Calculations on tetragonal WAs₂ (I4/mmm) with DFT (PBE) yield a formation energy of 0.2 eV per atom.